First-principles data

HSE06 hybrid DFT predicts that a sheet of BiSb3Se3Te3 has a computed largest Eg near the Fermi energy of 1.235 eV and a computed electronic gap between occupied and empty levels of 1.235 eV.